{"formula": "amorphous SiO2 surface with an OH density of 4.1 nm⁻²", "case": "HfI4 adsorbed on a full inhibitor layer of bis(dimethylamino)dimethylsilane (bound by SiMe2(NMe2)2 + H* → SiC4H12N* + C2H7N; 2.1 per nm²), 10 Pa gas pressure, 1.45 nm² cell", "xc": "transition-state theory on rev-vdW-DF2//r2SCAN+rVV10", "remark": "not checked against measurements; one patch of a glass that a learned potential made; the slab has a lower form; with estimated vibrations", "log10 θeq of the intact molecule at 250 °C, neglecting reactions": -11.9}
{"formula": "Mo(110) (clean surface)", "case": "MoO2Br2 adsorbed on a full inhibitor layer of (dimethylamino)trimethylsilane (bound by SiMe3(NMe2) → SiC5H14N* + ½ H2; 2.0 per nm²), 10 Pa gas pressure, 1.54 nm² cell", "xc": "transition-state theory on rev-vdW-DF2//r2SCAN+rVV10", "remark": "not checked against measurements; the inhibitors move aside, over an unknown barrier; with estimated vibrations", "log10 θeq of the intact molecule at 400 °C, neglecting reactions": 0.0}
{"formula": "a-Si3N4 slab terminated by NH2 (4.3 nm⁻²) and NH (4.3 nm⁻²)", "case": "tetrakis(ethylmethylamido)hafnium adsorbed on a full inhibitor layer of acetylacetone (enol) (bound by Hacac + NH2* → C5H7O2* + NH3; 3.4 per nm²), less one molecule per cell,, 10 Pa gas pressure, 1.16 nm² cell", "xc": "transition-state theory on ωB97M-V//r2SCAN+rVV10", "remark": "not checked against measurements; crowded by its periodic images; one patch of a glass that a learned potential made; the slab has a lower form; with estimated vibrations", "log10 θeq of the intact molecule at 250 °C, neglecting reactions": -6.5}
{"formula": "bare TiN(100) slab", "case": "MoCl5 adsorbed on a full inhibitor layer of butanal (bound by butanal → C4H7O* + ½ H2; 5.6 per nm²), less one molecule per cell,, 10 Pa gas pressure, 1.78 nm² cell", "xc": "transition-state theory on optB88-vdW//r2SCAN+rVV10", "remark": "not checked against measurements; its electronic state is in doubt; the adsorbed precursor is ionized, so this holds only at about one per cell; with estimated vibrations", "log10 θeq of the intact molecule at 400 °C, neglecting reactions": -1.3}
{"formula": "bare Ru(0001)", "case": "trihydrido(trimethylamine)aluminium adsorbed on a full inhibitor layer of aniline (bound by aniline → C6H6N* + ½ H2; 1.9 per nm²), 1.57 nm² cell, gas at 10 Pa", "xc": "transition-state theory on rev-vdW-DF2//r2SCAN+rVV10", "remark": "not checked against measurements; with estimated vibrations", "log10 θeq of the intact molecule at 250 °C, neglecting reactions": 0.0}
{"formula": "amorphous HfO2 with 6.7 OH per nm²", "case": "dicarbonyl(cyclopentadienyl)(ethyl)ruthenium adsorbed, 1.19 nm² cell, gas at 10 Pa", "xc": "transition-state theory on HSE06-D3(BJ)//r2SCAN+rVV10", "remark": "not checked against measurements; one patch of a glass that a learned potential made", "log10 θeq of the intact molecule at 250 °C, neglecting reactions": -3.0}
{"formula": "amorphous Al2O3 with 7.2 OH per nm²", "case": "bis(tert-butylimido)bis(dimethylamido)molybdenum adsorbed on a full inhibitor layer of aniline (bound by aniline + OH* → C6H6N* + H2O; 4.5 per nm²), less one molecule per cell,, 1.11 nm² cell, gas at 10 Pa", "xc": "transition-state theory on rev-vdW-DF2//r2SCAN+rVV10", "remark": "not checked against measurements; crowded by its periodic images; one patch of a glass that a learned potential made; the slab has a lower form; with estimated vibrations", "log10 θeq of the intact molecule at 250 °C, neglecting reactions": -9.6}
{"formula": "W(110) (clean surface)", "case": "(cyclopentadienyl)tris(dimethylamido)hafnium adsorbed on a full inhibitor layer of 3-hexyne (bound by hexyne → C6H9* + ½ H2; 3.4 per nm²), 10 Pa gas pressure, 1.48 nm² cell", "xc": "transition-state theory on optB88-vdW//r2SCAN+rVV10", "remark": "not checked against measurements; with estimated vibrations", "log10 θeq of the intact molecule at 250 °C, neglecting reactions": -6.5}